{"compound": "FrWCl7", "space_group": "P-1", "method": "r2SCAN", "net magnetization [μB/atom]": 0.00}